Simulation summary

Al2Co4NiRu [Cmmm] by r2SCAN-L => total magnetic moment per atom 0.63 μ_B/atom
Mg2HfGeO6 [R3], +1.2% uniaxial strain along [0001] by HSE06+BSE => refractive index at 589 nm including excitonic effects 2.006
BaMg3O6Sr2 [C2] by HSE12s => calculated lowest direct band-gap energy E_dir 5.053 eV, reciprocal of the direction-averaged inverse hole effective mass 2.807 m0
Cs2S2Zn [Ibam] by PET-OMAD-S (machine-learned potential) => compression modulus 22 GPa
AuInPd [I4mm], -2.25% uniaxial strain along [001] by DFT-HSE06 => density of states within about 0.2 eV of the Fermi energy 0.275 states/eV per atom, average band velocity magnitude at E_F 13.36 10⁵ m/s
Co2Ir3 [I4/mmm] by PBEsol+SOC => total magnetic moment per atom 0.47 μ_B/atom
MoRu2Si3Zr3 [Amm2] by optB88-vdW (remark: doubtful: the average over energy may be far from the value at the Fermi level itself, and can even change the other way) => density of states within about 0.2 eV of the Fermi energy 0.357 states/eV per atom
IrMoNi [P2_1/m], -1.5% biaxial strain in the (001) plane, other dimensions held by DFT-PBEsol => density of states within about 0.2 eV of the Fermi energy 0.721 states/eV per atom, E_strain 12.78 meV/atom, mean in-plane stress σ_∥ (positive = tensile) -10.81 GPa
ordered Zr0.2Ti0.8Se2 [P-3m1], at 1 GPa by rVV10 => mean atomic volume 22.5 Å^3/atom
CoGeSm [P4/nmm] by DFT-r2SCAN => total magnetic moment per atom 2.03 μ_B/atom
yttrium oxybromide (YOBr) [R-3m] by rev-vdW-DF2 => CBM effective mass 1.25 m0
BrI3Mg4Te2 [Cm] by rVV10 => mean atomic volume 30.8 Å^3/atom